DFT results

According to DFT (LDA), Sc3InN4 (space group Pm-3m) has a mean atomic volume of 11.3 Å^3/atom.
According to MACE-MPA-0 (machine-learned potential), Sn<sub>2</sub>CGe (space group No. 156) has a mean atomic volume of 22.2 Å^3/atom.
At the PBEsol+D3 level, InGaPAs (space group No. 156) ((0001)-plane biaxial strain: -2.4%) shows a mean atomic volume of 22.9 Å^3/atom.
According to DFT (r2SCAN), In<sub>2</sub>Ga<sub>3</sub>AlP<sub>6</sub> (space group No. 8) has a mean atomic volume of 20.4 Å^3/atom.
According to SevenNet-0+D3(BJ) (machine-learned potential), GeSi<sub>3</sub>O<sub>8</sub> (space group No. 12) ((100)-plane biaxial strain: -0.5%) has a mean atomic volume of 8.2 Å^3/atom.
According to PET-OMAD-S (machine-learned potential), CuSi<sub>4</sub> (space group No. 68) has a mean atomic volume of 14.3 Å^3/atom.
At the DFT-PBEsol level, GeZrN<sub>2</sub> (space group No. 187) shows a mean atomic volume of 12.3 Å^3/atom.
At the SevenNet-0+D3(BJ) (machine-learned potential) level, Sn<sub>2</sub>S<sub>3</sub>Se (space group No. 156) ((0001)-plane biaxial strain: +1%) shows a mean atomic volume of 22.8 Å^3/atom.